First-principles data

With DFT-PBEsol, we obtain for ScFeC2 in Amm2, no. 38 a bulk elastic modulus of 190 GPa. Calculations on Sc4Co3 in R-3m, no. 166 with SevenNet-0 (machine-learned potential) yield a bulk elastic modulus of 83 GPa. With DFT-PBEsol, we obtain for LaRuSn in P4/nmm, no. 129 a bulk elastic modulus of 74 GPa. Calculations on PtAg3 in Pm-3m with DFT-PBEsol yield a bulk elastic modulus of 153 GPa.